First-principles data

Formula	Case	Functional	Remark	Result
the gas-phase dissociative electron attachment e⁻ + TeH(vinyl) → TeH + C2H3⁻	-	PBE0-D3(BJ)//ωB97X-D3(BJ)	not checked against measurements	thermodynamic threshold (T = 0 K) 2.05 eV
gaseous PdCp(OH)⁺	cation of: (cyclopentadienyl)(hydroxo)palladium	ωB97M-V//ωB97X-D3(BJ)	-	ground-state spin multiplicity (2S + 1) 2